{"formula": "Dy6SbO12", "sg": "R-3", "xc": "r2SCAN", "volume [Å^3/atom]": 13.5}
{"formula": "Mg₃HfCo₈", "sg": "P3m1", "xc": "r2SCAN", "absolute local spin moment on Hf including SOC [μB]": 0.37, "net spin moment with SOC [μB per formula unit]": 11.60}
{"formula": "Ir₂GeAs", "sg": "Pmc2₁", "xc": "r2SCAN", "principal component of the electric field gradient at the germanium site [×10²¹ V/m²]": 10.2, "germanium electric field gradient (EFG) asymmetry parameter": 0.87, "magnitude of C_Q(Ge) [MHz]": 48.5, "highest pure quadrupole resonance frequency of germanium [MHz]": 7.56, "principal component of the electric field gradient at the arsenic site [×10²¹ V/m²]": -9.79, "arsenic electric field gradient (EFG) asymmetry parameter": 0.94}
{"formula": "LaPd₂AlSn", "sg": "P4/nmm", "xc": "r2SCAN", "worst-axis resistivity scaling figure of merit ρ_0 × λ [×10⁻¹⁶ Ω m²]": 46.3}
{"formula": "Rb₃As₅O₉", "sg": "P31m", "xc": "HSE06", "calculated band-gap energy [eV]": 4.35}
{"formula": "ZrTe₂I₂", "sg": "C2/m", "xc": "r2SCAN+rVV10", "volume [Å^3/atom]": 35.1}
{"formula": "ordered SrSn₀.₅Ge₀.₅", "sg": "Amm2", "case": "Sn-119 Mossbauer data", "xc": "r2SCAN", "δ_IS (Sn, rel. to CaSnO₃ or SnO₂) [mm/s]": 1.94, "Mössbauer quadrupole splitting of tin [mm/s]": 1.81, "principal component of the electric field gradient at the tin site [×10²¹ V/m²]": -20.5, "tin electric field gradient (EFG) asymmetry parameter": 0.63}
{"formula": "Sr₄Pd₃Pt", "sg": "Pmm2", "xc": "r2SCAN", "CIELAB lightness L*": 71, "CIELAB a*": 2, "CIELAB b* (+ yellow, − blue)": -1, "chroma in the CIE L*a*b* colour space": 2}
{"formula": "LaTa₂Al₄", "sg": "I4/mmm", "xc": "r2SCAN", "per-atom electron population of the occupied La(5d) states": 2.5, "mean energy of the filled lanthanum 5d states measured from the Fermi level [eV]": -2.19, "per-atom electron population of the occupied La(4f) states": 0.1, "mean energy of the filled lanthanum 4f states measured from the Fermi level [eV]": -1.56, "per-atom electron population of the occupied Ta(5d) states": 4.1, "mean energy of the filled tantalum 5d states measured from the Fermi level [eV]": -1.71}
{"formula": "Y2Fe15Al2", "sg": "R-3m", "xc": "r2SCAN", "volume [Å^3/atom]": 14.0}
{"formula": "Cr₂RuIr₅", "sg": "Amm2", "xc": "r2SCAN", "DOS at the Fermi level [per eV per atom]": 0.73}
{"formula": "Ni₆PtB₃", "sg": "P2₁/m", "xc": "r2SCAN", "calculated energy gap including spin-orbit interaction [eV]": 0.00}
{"formula": "Ba2CaBi2", "sg": "Cmc21", "xc": "r2SCAN+rVV10", "hole effective mass along the c axis [m_e]": 0.65, "hole effective mass along [100] [m_e]": 0.86, "hole eff. mass (b direction) [m_e]": 2.6}
{"formula": "Zr₆RhPd", "sg": "R-3", "xc": "r2SCAN", "average interband dielectric loss factor ε″ over the 800–2500 nm band": 57}
{"formula": "NaLiYCl5", "sg": "C2/c", "xc": "r2SCAN+rVV10", "electron band mass [m_e]": 2.00}
{"formula": "BaZrH₂Cl₈", "sg": "P-1", "xc": "HSE06", "calculated band-gap energy [eV]": 4.61}
{"formula": "Cs₃KCr₂Br₉", "sg": "P-3m1", "xc": "r2SCAN+U+rVV10 shifted to the HSE06 gap", "static refractive index n(0)": 2.67, "ε_inf": 7.12, "n at 589 nm": 1.89, "Δn(λ → ∞)": 1.442, "birefringence Δn at 589 nm": 0.709, "absorption threshold for vertical transitions at α = 1 μm⁻¹ [eV]": 0.47}
{"formula": "Cu₃Al₂Se₆", "sg": "I-42d", "xc": "r2SCAN", "worst-axis resistivity scaling figure of merit ρ_0 × λ [×10⁻¹⁶ Ω m²]": 40.7}
{"formula": "AgCd₂GaSe₄", "sg": "Cm", "xc": "r2SCAN+rVV10", "formation energy per atom [eV atom⁻¹]": -0.57}
{"formula": "ZnInON", "sg": "Pca21", "xc": "r2SCAN", "elastic stiffness C44 [GPa]": 42.1, "elastic stiffness C55 [GPa]": 46.4, "elastic stiffness C66 [GPa]": 47.5}
{"formula": "Bi₂CuHfS₅", "sg": "Cmc2₁", "xc": "r2SCAN+rVV10", "formation energy per atom [eV atom⁻¹]": -0.78}
{"formula": "Ca₆CuAg₅", "sg": "Cmmm", "xc": "r2SCAN", "volume [Å^3/atom]": 24.6}
{"formula": "Pt5CdP", "sg": "P4/mmm", "xc": "r2SCAN", "volume [Å^3/atom]": 15.7}
{"formula": "Ca₃Y", "sg": "P-6m2", "xc": "r2SCAN", "principal component of the electric field gradient at the yttrium site [×10²¹ V/m²]": -0.13, "yttrium electric field gradient (EFG) asymmetry parameter": 0.00}
{"formula": "MgNbIrZn", "sg": "F-43m", "case": "193Ir Mössbauer spectrum", "xc": "r2SCAN", "δ_IS (Ir, rel. to Ir metal) [mm/s]": 0.94, "Mössbauer quadrupole splitting of iridium [mm/s]": 0.00}
{"formula": "C₅H₃AgO₃", "sg": "P2₁/c", "xc": "r2SCAN+rVV10", "first-neighbor distance r(H–C) [Å]": 1.08, "first-neighbor distance r(C–O) [Å]": 1.27, "shortest C–C bond length [Å]": 1.36, "first-neighbor distance r(Ag–O) [Å]": 2.19}
{"formula": "RhZn13", "sg": "C2/m", "xc": "r2SCAN", "absorption cross section per unit volume of a small sphere in water from 400 to 700 nm [μm²/μm³]": 8.5, "absorption cross section per unit volume of a small sphere in water from 700 to 1350 nm [μm²/μm³]": 3.6}
{"formula": "LaY₃S₄", "sg": "Pm-3m", "xc": "HSE06", "calculated band-gap energy [eV]": 0.00}
{"formula": "SrCa₂Sb₂", "sg": "P-3m1", "xc": "r2SCAN+rVV10", "calculated spin-orbit-corrected direct band-gap energy [eV]": 2.11}
{"formula": "SrCa₂Cu₂Si₂", "sg": "R-3m", "xc": "r2SCAN", "absorption cross section per unit volume of a small sphere in water from 400 to 700 nm [μm²/μm³]": 20, "absorption cross section per unit volume of a small sphere in water from 700 to 1350 nm [μm²/μm³]": 5.3}
{"formula": "Y2Ni4AuGe3", "sg": "P-4m2", "xc": "r2SCAN", "width of the photon-energy range with hyperbolic dispersion [eV]": 0.00, "average interband dielectric loss factor ε″ over the 800–2500 nm band": 30}
{"formula": "Sc₂Pd₃Ga₂", "sg": "C2/m", "xc": "r2SCAN", "volume [Å^3/atom]": 17.1}